Calculated properties

Sr8Fe8O23 (I4/mmm) | r2SCAN+U | shortest Fe–O bond length 1.86 angstrom | shortest Sr–O bond length 2.61 angstrom
tetragonal BaMgZn$_2$Al intermetallic (I4mm, tetragonal) | r2SCAN | shortest Zn–Al bond length 2.61 angstrom | shortest Mg–Zn bond length 2.78 angstrom | shortest Ba–Zn bond length 3.53 angstrom